With HSE06, we obtain for O on N's site next to a vacancy of N in beta-Si3N4 (P63/m) (remark: O_N–v_N(-2) has rearranged away from the named sites; the host may rearrange around O_N–v_N(-3)) a transition level above valence band (-2/-3) of 5.13 eV and a transition level below conduction band (-2/-3) of 0.65 eV. Calculations on S on F's site in SrZrF6 (Cmme) (site 8m at 0 0.08 0.15) with HSE06 (remark: further charges may be stable) yield a transition level above valence band (+3/+1) of 3.41 eV, a transition level below conduction band (+3/+1) of 5.31 eV, a transition level above valence band (+1/0) of 4.27 eV, a transition level below conduction band (+1/0) of 4.45 eV, a transition level above valence band (0/-1) of 4.30 eV and a transition level below conduction band (0/-1) of 4.42 eV.